First-principles data

the gas-phase dissociative ionization e⁻ + InCl3(PH3) → InCl2(PH3)⁺ + Cl + 2 e⁻; CCSD(T)//ωB97X-D3(BJ) (remark: not checked against measurements); thermochemical threshold Eth(0 K) 10.92 eV
gas-phase dissociative electron attachment e⁻ + GaH3(NMe3) → GaH2(NMe3) + H⁻; ωB97M-V//ωB97X-D3(BJ) (remark: not checked against measurements); thermochemical threshold Eth(0 K) 2.81 eV
the gas-phase dissociative electron attachment e⁻ + SnCl3(OSiMe3) → SnCl3⁻ + OSiMe3; B2GP-PLYP-D3(BJ)//ωB97X-D3(BJ) (remark: not checked against measurements); thermochemical threshold Eth(0 K) -0.14 eV
gas-phase ion-pair formation e⁻ + nBuOH → CH3CH2CH2CHOH⁺ + H⁻ + e⁻, parent molecule: 1-butanol; ωB97M-V//ωB97X-D3(BJ) (remark: not checked against measurements); thermochemical threshold Eth(0 K) 9.60 eV
the gas-phase dissociative ionization e⁻ + AlH3(py) → AlH2(py) + H⁺ + 2 e⁻, py: pyridine; PBE0-D3(BJ)//ωB97X-D3(BJ) (remark: not checked against measurements); thermochemical threshold Eth(0 K) 16.82 eV
gas-phase dissociative electron attachment e⁻ + ReO2(NMe2) → ReO(NMe2)⁻ + O; CCSD(T)//ωB97X-D3(BJ) (remark: not checked against measurements; some of this molecule's thresholds have a large triples correction); thermochemical threshold Eth(0 K) 6.03 eV
the gas-phase dissociative electron attachment e⁻ + SiOClBr → SiClBr⁻ + O; CCSD(T)//ωB97X-D3(BJ) (remark: not checked against measurements); thermochemical threshold Eth(0 K) 4.15 eV
reaction C3F6(g) + e⁻ → CF3CFCF⁺(g, rearranged) + F⁻(g) + e⁻, parent molecule: hexafluoropropene; ωB97M-V//ωB97X-D3(BJ) (remark: not checked against measurements); thermochemical threshold Eth(0 K) 9.45 eV
gas-phase dissociative ionization e⁻ + SnCpCl3 → SnCl3 + Cp⁺ + 2 e⁻; B2GP-PLYP-D3(BJ)//ωB97X-D3(BJ) (remark: not checked against measurements); thermochemical threshold Eth(0 K) 10.51 eV
the gas-phase dissociative electron attachment e⁻ + InMe2(NH3) → InMe(NH3)⁻ (as loosely held pieces) + CH3; B2GP-PLYP-D3(BJ)//ωB97X-D3(BJ) (remark: not checked against measurements); thermochemical threshold Eth(0 K) 1.24 eV
the gas-phase dissociative ionization e⁻ + Cu(OH)(dmap) → Cu(OH)⁺ + dmap + 2 e⁻, dmap: 1-dimethylamino-2-propoxo; ωB97M-V//ωB97X-D3(BJ) (remark: not checked against measurements); thermochemical threshold Eth(0 K) 12.47 eV
gas-phase dissociative electron attachment e⁻ + Ge(dmamp)2 → Ge(dmamp)⁻ (rearranged) + dmamp, dmamp: 1-dimethylamino-2-methyl-2-propoxo; PBE0-D3(BJ)//ωB97X-D3(BJ) (remark: not checked against measurements); thermochemical threshold Eth(0 K) 3.67 eV
loss of H⁻ from SiHFCl2 on gas-phase electron attachment to leave neutral SiFCl2; ωB97M-V//ωB97X-D3(BJ) (remark: not checked against measurements); thermochemical threshold Eth(0 K) 3.27 eV
the gas-phase dissociative ionization e⁻ + MoO2Cl2(SMe2) → MoOCl2(SMe2)⁺ + O + 2 e⁻; B2GP-PLYP-D3(BJ)//ωB97X-D3(BJ) (remark: not checked against measurements); thermochemical threshold Eth(0 K) 12.93 eV
loss of F⁻ from WSF2 on gas-phase electron attachment to leave neutral WSF; ωB97M-V//ωB97X-D3(BJ) (remark: not checked against measurements); thermochemical threshold Eth(0 K) 2.78 eV
gas-phase dissociative ionization e⁻ + Mo(NMe2)2 → Mo(NMe2)⁺ + NMe2 + 2 e⁻; r²SCAN-D4//ωB97X-D3(BJ) (remark: not checked against measurements); thermochemical threshold Eth(0 K) 9.09 eV